A gallium monovacancy paired with germanium substituting for gallium (V<sub>Ga</sub>–Ge<sub>Ga</sub>) in monoclinic gallium oxide (charge -1, spin 1/2, on the Ga site with 4 O at a mean 1.84 Å and the Ga site with 4 O at a mean 1.84 Å, about Cs symmetry, nucleus: Ga with 6 O at 1.91 to 2.12 Å, 2.01 Å from the atom with the most spin) was studied in r²SCAN on HSE06 geometries (remark: this charge is never the stable one; the isotropic part lacks core polarization; in a test radical the isotropic part was over 25% off the all-electron value), where its isotropic ⁶⁹Ga hyperfine coupling a equals -82.8 MHz and its axial ⁶⁹Ga hyperfine coupling b (A∥ = a + 2b) equals 0.44 MHz.
An O atom (bonded to 4 In at 2.07 to 2.33 Å) in amorphous In<sub>2</sub>O<sub>3</sub> (sample 4, generated by quenching, no defect introduced) was studied in HSE06 on r²SCAN geometries (remark: such values missed their lab check; a learned potential made the glass), where its quadrupole coupling C_Q of ¹⁷O equals 1.57 MHz.